Al4 S2 Se1 Te1, 2D form by PBEsol => formation energy -0.64 eV per atom